First-principles data

* CsIO3 (R3m), -2.4% biaxial strain in the (0001) plane: r2SCAN lowest optical phonon at the zone centre (negative if imaginary) 80.25 cm⁻¹
* Ta5WRu6 (Immm): PBEsol lowest optical phonon at the zone centre (negative if imaginary) 59.46 cm⁻¹
* AgAuZnSiS4 (I-4): PET-MAD-S 1.6 (machine-learned potential) lowest optical phonon at the zone centre (negative if imaginary) -59.06 cm⁻¹
* Li2SnO3 (Cmc21): PBEsol lowest optical phonon at the zone centre (negative if imaginary) 97.40 cm⁻¹
* C5H4N2O2 (P21/m), at 4 GPa: PET-OMAD-S+D3(BJ) (machine-learned potential) lowest optical phonon at the zone centre (negative if imaginary) 57.84 cm⁻¹
* Cu2Ag (C2/m): PET-OMat-S (machine-learned potential) lowest optical phonon at the zone centre (negative if imaginary) 60.88 cm⁻¹
* Co2AgCu2 (R-3m): EAM (force field) lowest optical phonon at the zone centre (negative if imaginary) 57.57 cm⁻¹
* CsRbBr2F4 (R-3m): PET-MAD-S 1.6 (machine-learned potential) lowest optical phonon at the zone centre (negative if imaginary) 46.93 cm⁻¹
* CrCu2 (Pnma): PBEsol (remark: not the ground state; doubtful) lowest optical phonon at the zone centre (negative if imaginary) -80.85 cm⁻¹
* LaAgGa (P63/mmc): PET-OMat-S (machine-learned potential) lowest optical phonon at the zone centre (negative if imaginary) 24.84 cm⁻¹
* Sc3FeIn (Pm-3m): PET-OMat-S (machine-learned potential) lowest optical phonon at the zone centre (negative if imaginary) 56.78 cm⁻¹
* Fe5Ni2 (C2/m): EAM (force field) lowest optical phonon at the zone centre (negative if imaginary) 138.1 cm⁻¹